First-principles data

Formula; Space group; Case; Theory; Remark; Result
Ag3VTe4; P-43m; -; HISS; -; "calculated smallest direct gap 1.556 eV; hole mass (harmonic mean over directions) 0.476 m_e; shear modulus (Hill average) 7.89 GPa; Young's modulus (Hill average) 20.59 GPa; elastic constant C11 32.34 GPa; elastic constant C12 10.33 GPa"
Al3NAs2; I-4m2; +1.5% axial strain in the [110] direction; M06-SX; -; calculated smallest direct gap 1.246 eV
Ba2LaRuO6; R-3; -1% axial strain in the [11-20] direction; HSE06; not the ground state; net magnetic moment 0.30 μB/atom
Co3NiMn4; Im-3m; -; MEAM (force field); -; volume 11.4 Å³/atom
A15 Mo3Ir; -; pressure: 2.5 GPa; r2SCAN; -; volume 15.2 Å³/atom
Ti2InC MAX phase; -; -; PBEsol; -; density of states within about 0.2 eV of the Fermi level 0.307 states/eV per atom
Ba2SrAs2; P-3m1; (0001) in-plane biaxial strain of +0.75%; PET-OMAD-S (machine-learned potential); without LO-TO splitting; highest zone-center phonon frequency 140 cm-1
WMo3SSe7; P3m1; -; r²SCAN+D3(BJ); -; "lattice constant a 3.283 Å; lattice constant c 25.89 Å; density 7.259 g/cm³; mean distance to the nearest neighbour 2.506 Å"